Pd-Ag-Cu-Sn compound Pd7AgCuSn3 (Imm2) by BLYP → density of states within about 0.4 eV of the Fermi energy 0.393 states/eV per atom
Pd2As (palladium arsenide) (Cmc21) by AM05 → density of states within about 0.4 eV of the Fermi energy 0.385 states/eV per atom